First-principles data

Q: What does r2SCAN shifted to the HSE06 gap give for Sc2O(TeO3)2 (C2/c)?
A: The direct absorption onset at α = 1 μm⁻¹ is 4.97 eV, the calculated energy difference ΔE (absorption onset minus band gap) is 0.06 eV, the direct absorption onset at α = 10 μm⁻¹ is 5.05 eV, the direct absorption coefficient at 589 nm is 0.00 per μm and the limiting efficiency of a 0.5-micrometre-thick solar cell based on the direct absorption spectrum is 0.0 %.

Task: estimate the r2SCAN+U shifted to the HSE06 gap result for CrSnF4 (C2/c).
Answer: direct absorption onset at α = 1 μm⁻¹ 3.33 eV, calculated energy difference ΔE (absorption onset minus band gap) 0.35 eV, direct absorption onset at α = 10 μm⁻¹ 5.38 eV, direct absorption coefficient at 589 nm 0.00 per μm and limiting efficiency of a 0.5-micrometre-thick solar cell based on the direct absorption spectrum 1.8 %

Q: What does r2SCAN shifted to the HSE06 gap give for LiAuF4 (C2/c)?
A: The direct absorption onset at α = 1 μm⁻¹ is 4.72 eV, the calculated energy difference ΔE (absorption onset minus band gap) is 0.37 eV, the direct absorption onset at α = 10 μm⁻¹ is 6.45 eV, the direct absorption coefficient at 589 nm is 0.00 per μm and the limiting efficiency of a 0.5-micrometre-thick solar cell based on the direct absorption spectrum is 0.0 %.

Task: estimate the r2SCAN shifted to the HSE06 gap result for Tb2CuGe4O12 (P-1) (remark: 4f levels left out).
Answer: direct absorption onset at α = 1 μm⁻¹ 4.49 eV, calculated energy difference ΔE (absorption onset minus band gap) 0.06 eV, direct absorption onset at α = 10 μm⁻¹ 5.92 eV, direct absorption coefficient at 589 nm 0.00 per μm and limiting efficiency of a 0.5-micrometre-thick solar cell based on the direct absorption spectrum 0.0 %

Task: estimate the r2SCAN+rVV10 shifted to the HSE06 gap result for silicon dichloride (Pnma).
Answer: direct absorption onset at α = 1 μm⁻¹ 2.85 eV, calculated energy difference ΔE (absorption onset minus band gap) 0.08 eV, direct absorption onset at α = 10 μm⁻¹ 2.91 eV, direct absorption coefficient at 589 nm 0.00 per μm and limiting efficiency of a 0.5-micrometre-thick solar cell based on the direct absorption spectrum 6.1 %

Task: estimate the r2SCAN shifted to the HSE06 gap result for Sr3Al2(SeO3)6 (R-3c).
Answer: direct absorption onset at α = 1 μm⁻¹ 5.62 eV, calculated energy difference ΔE (absorption onset minus band gap) 0.24 eV, direct absorption onset at α = 10 μm⁻¹ 5.88 eV, direct absorption coefficient at 589 nm 0.00 per μm and limiting efficiency of a 0.5-micrometre-thick solar cell based on the direct absorption spectrum 0.0 %

Q: What does r2SCAN shifted to the HSE06 gap give for CaH2Br2 (P-1)?
A: The direct absorption onset at α = 1 μm⁻¹ is 6.29 eV, the calculated energy difference ΔE (absorption onset minus band gap) is 0.18 eV, the direct absorption onset at α = 10 μm⁻¹ is 6.54 eV, the direct absorption coefficient at 589 nm is 0.00 per μm and the limiting efficiency of a 0.5-micrometre-thick solar cell based on the direct absorption spectrum is 0.0 %.

Task: estimate the r2SCAN+U shifted to the HSE06 gap result for MgCr2(PO4)2 (P-1).
Answer: direct absorption onset at α = 1 μm⁻¹ 3.98 eV, calculated energy difference ΔE (absorption onset minus band gap) 0.20 eV, direct absorption onset at α = 10 μm⁻¹ 6.80 eV, direct absorption coefficient at 589 nm 0.00 per μm and limiting efficiency of a 0.5-micrometre-thick solar cell based on the direct absorption spectrum 0.1 %

Task: estimate the r2SCAN shifted to the HSE06 gap result for Tm3B5O12 (Pmna) (remark: 4f levels left out).
Answer: direct absorption onset at α = 1 μm⁻¹ 7.57 eV, calculated energy difference ΔE (absorption onset minus band gap) 0.41 eV, direct absorption onset at α = 10 μm⁻¹ 8.13 eV, direct absorption coefficient at 589 nm 0.00 per μm and limiting efficiency of a 0.5-micrometre-thick solar cell based on the direct absorption spectrum 0.0 %

Q: What does r2SCAN shifted to the HSE06 gap give for cesium hexafluorostannate (P-3m1)?
A: The direct absorption onset at α = 1 μm⁻¹ is 8.21 eV, the calculated energy difference ΔE (absorption onset minus band gap) is 0.16 eV, the direct absorption onset at α = 10 μm⁻¹ is 8.60 eV, the direct absorption coefficient at 589 nm is 0.00 per μm and the limiting efficiency of a 0.5-micrometre-thick solar cell based on the direct absorption spectrum is 0.0 %.

Q: What does r2SCAN+rVV10 shifted to the HSE06 gap give for Cs3Sr2US6 (C2/m)?
A: The direct absorption onset at α = 1 μm⁻¹ is 3.56 eV, the calculated energy difference ΔE (absorption onset minus band gap) is 0.73 eV, the direct absorption onset at α = 10 μm⁻¹ is 3.75 eV, the direct absorption coefficient at 589 nm is 0.00 per μm and the limiting efficiency of a 0.5-micrometre-thick solar cell based on the direct absorption spectrum is 1.4 %.

Task: estimate the r2SCAN shifted to the HSE06 gap result for parafransoletite (Ca3Be2(HPO4)2(PO4)2·4H2O).
Answer: direct absorption onset at α = 1 μm⁻¹ 8.35 eV, calculated energy difference ΔE (absorption onset minus band gap) 1.03 eV, direct absorption onset at α = 10 μm⁻¹ 8.95 eV, direct absorption coefficient at 589 nm 0.00 per μm and limiting efficiency of a 0.5-micrometre-thick solar cell based on the direct absorption spectrum 0.0 %

Task: estimate the r2SCAN+rVV10 shifted to the HSE06 gap result for Cs3BiO4 (Imm2).
Answer: direct absorption onset at α = 1 μm⁻¹ 3.70 eV, calculated energy difference ΔE (absorption onset minus band gap) 0.06 eV, direct absorption onset at α = 10 μm⁻¹ 4.03 eV, direct absorption coefficient at 589 nm 0.00 per μm and limiting efficiency of a 0.5-micrometre-thick solar cell based on the direct absorption spectrum 0.6 %

Task: estimate the r2SCAN+U shifted to the HSE06 gap result for PbNi(SeO3)2 (Pnma).
Answer: direct absorption onset at α = 1 μm⁻¹ 4.77 eV, calculated energy difference ΔE (absorption onset minus band gap) 0.24 eV, direct absorption onset at α = 10 μm⁻¹ 5.10 eV, direct absorption coefficient at 589 nm 0.00 per μm and limiting efficiency of a 0.5-micrometre-thick solar cell based on the direct absorption spectrum 0.0 %

Task: estimate the r2SCAN shifted to the HSE06 gap with spin–orbit coupling result for CsTl2ZnBr5 (I4/mcm).
Answer: direct absorption onset at α = 1 μm⁻¹ 3.76 eV, calculated energy difference ΔE (absorption onset minus band gap) 0.08 eV, direct absorption onset at α = 10 μm⁻¹ 4.04 eV, direct absorption coefficient at 589 nm 0.00 per μm and limiting efficiency of a 0.5-micrometre-thick solar cell based on the direct absorption spectrum 0.4 %

Q: What does r2SCAN shifted to the HSE06 gap give for RbCdAsF6 (P312)?
A: The direct absorption onset at α = 1 μm⁻¹ is 5.67 eV, the calculated energy difference ΔE (absorption onset minus band gap) is 0.05 eV, the direct absorption onset at α = 10 μm⁻¹ is 5.67 eV, the direct absorption coefficient at 589 nm is 0.00 per μm and the limiting efficiency of a 0.5-micrometre-thick solar cell based on the direct absorption spectrum is 0.0 %.